- Si0.47Y0.45La0.08O1.735 glass: HSE06 hybrid DFT (remark: a learned potential made the glass) theoretical band gap (tail states included) 5.630 eV
- amorphous Si91Ti9 oxide: HSE06 hybrid DFT (remark: a learned potential made the glass) theoretical band gap (tail states included) 5.778 eV
- SiTaLaOxNy glass (Si:Ta:La = 36:35:29, O:N = 77:23): HSE06 hybrid DFT (remark: a learned potential made the glass) theoretical band gap (tail states included) 3.833 eV
- amorphous Al73Si17Sc10 oxide: HSE06 hybrid DFT (remark: a learned potential made the glass) theoretical band gap (tail states included) 5.497 eV
- Mg0.55Al0.33Ti0.07Si0.05O1.285 glass: HSE06 hybrid DFT (remark: a learned potential made the glass) theoretical band gap (tail states included) 4.680 eV
- SiYScOxNy glass (Si:Y:Sc = 51:42:7, O:N = 73:27): HSE06 hybrid DFT (remark: a learned potential made the glass) theoretical band gap (tail states included) 4.536 eV
- SiSrMgLaOxNy glass (Si:Sr:Mg:La = 38:31:22:9, O:N = 93:7): HSE06 hybrid DFT (remark: a learned potential made the glass) theoretical band gap (tail states included) 4.267 eV
- amorphous Si63Y37 oxide: r2SCAN meta-GGA (remark: a learned potential made the glass) theoretical band gap (tail states included) 4.791 eV
- Al0.42Sr0.42Si0.16O1.37 glass: r2SCAN meta-GGA (remark: a learned potential made the glass) theoretical band gap (tail states included) 3.911 eV
- O0.5714Al0.2857Mg0.1429 glass: HSE06 hybrid DFT (remark: a learned potential made the glass) theoretical band gap with tail states included 5.17 eV
- Si0.76Al0.17Mg0.07O1.845 glass: r2SCAN meta-GGA (remark: a learned potential made the glass) theoretical band gap (tail states included) 4.638 eV
- amorphous Si39La34Mg27 oxide: HSE06 hybrid DFT (remark: a learned potential made the glass) theoretical band gap (tail states included) 5.489 eV
- amorphous Si69Al31 oxynitride with 37% N: HSE06 hybrid DFT (remark: a learned potential made the glass) theoretical band gap (tail states included) 4.686 eV
- amorphous Si72Al28 oxynitride with 13% N: HSE06 hybrid DFT (remark: a learned potential made the glass) theoretical band gap (tail states included) 5.137 eV
- Si0.51Al0.44Ti0.05O1.78 glass: HSE06 hybrid DFT (remark: a learned potential made the glass) theoretical band gap (tail states included) 4.582 eV
- Al0.56Si0.32Y0.07Sc0.05O1.66 glass: HSE06 hybrid DFT (remark: a learned potential made the glass) theoretical band gap (tail states included) 5.560 eV